{"compound": "Ru(0001) on top of α-cristobalite-structured SiO2(111)", "method": "r²SCAN+rVV10", "interface distance d_int [angstrom]": 2.00}
{"compound": "CuPd(110) on top of B2O3(01−11)", "method": "r²SCAN+rVV10", "interface distance d_int [angstrom]": 2.06}
{"compound": "Pd(111) on top of YAlO3(001)", "method": "r²SCAN+rVV10", "interface distance d_int [angstrom]": 1.95}
{"compound": "La(001) on top of YF3(111)", "method": "r²SCAN+rVV10", "interface distance d_int [angstrom]": 1.88}
{"compound": "Ag(001) on top of polar orthorhombic hafnia-structured HfO2(110)", "method": "r²SCAN+rVV10", "interface distance d_int [angstrom]": 2.27}
{"compound": "Pb(001) on top of tetragonal zirconia-structured HfO2(101)", "method": "r²SCAN+rVV10", "interface distance d_int [angstrom]": 2.56}
{"compound": "Cu(001) on top of WO3(001)", "method": "r²SCAN+rVV10", "interface distance d_int [angstrom]": 1.55}
{"compound": "Cu3Au(111) on TeO2(100) (paratellurite structure)", "method": "r²SCAN+rVV10", "interface distance d_int [angstrom]": 2.06}
{"compound": "CoAl(110) on top of BaO-ended BaZrO3(001)", "method": "r²SCAN+rVV10", "interface distance d_int [angstrom]": 2.71}
{"compound": "Co(0001) on top of MgWO4(010)", "method": "r²SCAN+rVV10", "interface distance d_int [angstrom]": 2.09}
{"compound": "W(110) on top of MgGa2O4(001)", "method": "r²SCAN+rVV10", "interface distance d_int [angstrom]": 2.01}
{"compound": "Ni(111) on top of YOF(0001)", "method": "r²SCAN+rVV10", "interface distance d_int [angstrom]": 2.24}
{"compound": "Al(111) on top of MgO(001)", "method": "r²SCAN+rVV10", "interface distance d_int [angstrom]": 2.61}
{"compound": "Pb(111) on Mg-ended KMgF3(001) (cubic perovskite structure)", "method": "r²SCAN+rVV10", "interface distance d_int [angstrom]": 3.23}
{"compound": "Cr(110) on top of Ti-ended PbTiO3(100)", "method": "r²SCAN+rVV10", "interface distance d_int [angstrom]": 1.43}
{"compound": "Cu3Au(111) on top of LiTaO3(10−10)", "method": "r²SCAN+rVV10", "interface distance d_int [angstrom]": 1.94}
{"compound": "Hf(0001) on top of baddeleyite-structured HfO2(001)", "method": "r²SCAN+rVV10", "interface distance d_int [angstrom]": 1.01}
{"compound": "Ir(001) on top of Ti-ended PbTiO3(100)", "method": "r²SCAN+rVV10", "interface distance d_int [angstrom]": 1.71}
{"compound": "CuAu(101) on top of MgGa2O4(001)", "method": "r²SCAN+rVV10", "interface distance d_int [angstrom]": 2.94}
{"compound": "Ir(001) on top of Na2O(111)", "method": "r²SCAN+rVV10", "interface distance d_int [angstrom]": 2.81}
{"compound": "Cr(110) on top of ZrSiO4(101)", "method": "r²SCAN+rVV10", "interface distance d_int [angstrom]": 1.95}
{"compound": "Cr(110) on ZnO(10−10) (wurtzite structure)", "method": "r²SCAN+rVV10", "interface distance d_int [angstrom]": 1.20}
{"compound": "Pt(111) on Ta2O5(100) (B-type pentoxide structure)", "method": "r²SCAN+rVV10", "interface distance d_int [angstrom]": 2.13}
{"compound": "Ir(111) on Y2Si2O7(110) (thortveitite structure)", "method": "r²SCAN+rVV10", "interface distance d_int [angstrom]": 2.20}
{"compound": "Au(111) on top of KTaO3(110)", "method": "r²SCAN+rVV10", "interface distance d_int [angstrom]": 2.30}
{"compound": "Ru(0001) on CaF2(111) (fluorite structure)", "method": "r²SCAN+rVV10", "interface distance d_int [angstrom]": 2.37}
{"compound": "Zn(0001) on top of β-gallia-structured Ga2O3(010)", "method": "r²SCAN+rVV10", "interface distance d_int [angstrom]": 2.02}
{"compound": "Nb(110) on LaAlO3(11−20) (rhombohedral perovskite structure)", "method": "r²SCAN+rVV10", "interface distance d_int [angstrom]": 1.62}
{"compound": "Ga(010) on top of polar orthorhombic hafnia-structured HfO2(110)", "method": "r²SCAN+rVV10", "interface distance d_int [angstrom]": 1.98}
{"compound": "Cu(111) on LiCl(110) (rock salt structure)", "method": "r²SCAN+rVV10", "interface distance d_int [angstrom]": 2.51}
{"compound": "Fe(110) on ZrO2(111) (baddeleyite structure)", "method": "r²SCAN+rVV10", "interface distance d_int [angstrom]": 1.34}
{"compound": "Cu(111) on top of CaWO4(112)", "method": "r²SCAN+rVV10", "interface distance d_int [angstrom]": 1.46}